PtTa (No. 123) by PET-OMAD-S (machine-learned potential) → GH 120.8 GPa, Hill-averaged Young's modulus 309.5 GPa, c11 428.7 GPa, c12 97.62 GPa, c13 166.3 GPa, c33 409.8 GPa
Cu2SiY (No. 194) by PET-MAD-S 1.6 (machine-learned potential) → GH 66.24 GPa, Hill-averaged Young's modulus 165.1 GPa, c11 220.4 GPa, c12 81.76 GPa, c13 65.76 GPa, c33 137.7 GPa
Hf2CN4 (P-3m1) by SevenNet-0 (machine-learned potential) → GH 32.03 GPa, Hill-averaged Young's modulus 90.07 GPa, c11 214.6 GPa, c12 117.9 GPa, c13 120.2 GPa, c33 318.2 GPa
CaCdF6Hg (No. 44) by SevenNet-l3i5 (machine-learned potential) → GH 25.31 GPa, Hill-averaged Young's modulus 69.59 GPa, Voigt-Reuss-Hill Poisson ratio ν_VRH 0.375, polycrystalline longitudinal elastic wave velocity vl 4.581 km/s, transverse elastic wave velocity in the polycrystal 2.051 km/s, Debye temperature ΘD from the average sound velocity 283.7 K
Al4As2NP (No. 115) by GFN1-xTB (tight binding) → GH 27.90 GPa, Hill-averaged Young's modulus 73.53 GPa, c11 129.5 GPa, c12 38.14 GPa, c13 50.25 GPa, c33 80.28 GPa
AlGa6N8Sc (No. 111) by GFN1-xTB (tight binding) → GH 47.50 GPa, Hill-averaged Young's modulus 123.4 GPa, c11 146.4 GPa, c12 78.93 GPa, c13 79.58 GPa, c33 150.7 GPa
Ag2PdPt (No. 123) by MACE-MPA-0 (machine-learned potential) → GH 41.16 GPa, Hill-averaged Young's modulus 111.0 GPa, c11 210.8 GPa, c12 53.67 GPa, c13 102.8 GPa, c33 154.8 GPa
Ca6Sn2O (Fm-3m) by SevenNet-l3i5 (machine-learned potential) → GH 21.09 GPa, Hill-averaged Young's modulus 52.68 GPa, c11 56.72 GPa, c12 24.11 GPa, c44 25.05 GPa, Voigt-Reuss-Hill Poisson ratio ν_VRH 0.249
H2RbSi (No. 5) by MACE-MPA-0 (machine-learned potential) → GH 5.46 GPa, Hill-averaged Young's modulus 14.16 GPa, Voigt-Reuss-Hill Poisson ratio ν_VRH 0.296, polycrystalline longitudinal elastic wave velocity vl 2.989 km/s, transverse elastic wave velocity in the polycrystal 1.607 km/s, Debye temperature ΘD from the average sound velocity 188.7 K
MgPd6W (No. 123) by PET-OMAD-S (machine-learned potential) → GH 83.48 GPa, Hill-averaged Young's modulus 216.9 GPa, c11 268.4 GPa, c12 138.8 GPa, c13 140.1 GPa, c33 245.4 GPa
Au4CaSb2 (No. 166) by PET-OMAD-S (machine-learned potential) → GH 5.84 GPa, Hill-averaged Young's modulus 17.00 GPa, c11 103.8 GPa, c12 85.15 GPa, c13 36.88 GPa, c33 81.70 GPa
CuGaHg2S4 (No. 121) by PET-OMat-S (machine-learned potential) → GH 23.40 GPa, Hill-averaged Young's modulus 61.97 GPa, c11 76.03 GPa, c12 47.85 GPa, c13 49.83 GPa, c33 82.07 GPa
PtS2Se2Ti (No. 12) by rVV10 → GH 20.00 GPa, Hill-averaged Young's modulus 51.07 GPa, Voigt-Reuss-Hill Poisson ratio ν_VRH 0.277
HfIr6Pt3Zr2 (No. 12) by SevenNet-0 (machine-learned potential) → GH 55.33 GPa, Hill-averaged Young's modulus 154.9 GPa, highest Γ-point phonon frequency of the simulation cell 173.3 cm⁻¹, mixing enthalpy with respect to P4/mmm ZrIr2Pt and P4/mmm HfIr2Pt -2.102 meV per atom, Voigt-Reuss-Hill Poisson ratio ν_VRH 0.400, polycrystalline longitudinal elastic wave velocity vl 4.273 km/s
Sr2IrH5 (I4mm) by PET-OMAD-S (machine-learned potential) → GH 30.22 GPa, Hill-averaged Young's modulus 73.91 GPa, c11 79.48 GPa, c12 38.13 GPa, c13 20.15 GPa, c33 84.97 GPa
AuBrClINa4 (No. 10) by SevenNet-l3i5 (machine-learned potential) → GH 8.67 GPa, Hill-averaged Young's modulus 22.23 GPa, highest Γ-point phonon frequency of the simulation cell 176.7 cm⁻¹, Voigt-Reuss-Hill Poisson ratio ν_VRH 0.282, polycrystalline longitudinal elastic wave velocity vl 2.707 km/s, transverse elastic wave velocity in the polycrystal 1.490 km/s
Cd6S4SeTe (No. 156) by PBEsol → GH 15.50 GPa, Hill-averaged Young's modulus 42.49 GPa, c11 76.72 GPa, c12 47.61 GPa, c13 38.96 GPa, c33 87.78 GPa
Cd2Hg3Te6Zn (No. 156) by PET-MAD-S 1.6+D3(BJ) (machine-learned potential) → GH 13.03 GPa, Hill-averaged Young's modulus 35.45 GPa, c11 63.41 GPa, c12 32.25 GPa, c13 28.87 GPa, c33 73.49 GPa
As3Ga2In3P2 (No. 160) by MACE-MPA-0 (machine-learned potential) → GH 25.60 GPa, Hill-averaged Young's modulus 67.07 GPa, c11 98.99 GPa, c12 41.92 GPa, c13 34.05 GPa, c33 112.4 GPa
Al4AsSb3 (Pmm2) by LDA → GH 34.43 GPa, Hill-averaged Young's modulus 86.74 GPa, Voigt-Reuss-Hill Poisson ratio ν_VRH 0.260, theoretical Vickers hardness (Hv, empirical model) 5.200 GPa, polycrystalline longitudinal elastic wave velocity vl 4.994 km/s
MnFe2Co (I4/mmm) by MACE-MPA-0 (machine-learned potential) → GH 72.46 GPa, Hill-averaged Young's modulus 177.2 GPa, c11 150.6 GPa, c12 100.4 GPa, c13 72.96 GPa, c33 166.0 GPa
In3GaTe2S2 (Cm) by PET-OMat-S+D3(BJ) (machine-learned potential) → GH 11.66 GPa, Hill-averaged Young's modulus 30.25 GPa, highest Γ-point phonon frequency of the simulation cell 280.6 cm⁻¹, Voigt-Reuss-Hill Poisson ratio ν_VRH 0.297
Sr3Ca3Pt3Ag2Au (C2) by SevenNet-0 (machine-learned potential) → GH 17.01 GPa, Hill-averaged Young's modulus 45.55 GPa, highest Γ-point phonon frequency of the simulation cell 163.6 cm⁻¹, mixing enthalpy with respect to Amm2 SrCaPtAu and Amm2 SrCaPtAg -1.437 meV per atom, Voigt-Reuss-Hill Poisson ratio ν_VRH 0.339, polycrystalline longitudinal elastic wave velocity vl 3.128 km/s
N2OSiZr (No. 9) by PET-OMAD-S (machine-learned potential) → GH 49.54 GPa, Hill-averaged Young's modulus 133.7 GPa, Voigt-Reuss-Hill Poisson ratio ν_VRH 0.350, polycrystalline longitudinal elastic wave velocity vl 7.785 km/s, transverse elastic wave velocity in the polycrystal 3.741 km/s, Debye temperature ΘD from the average sound velocity 504.2 K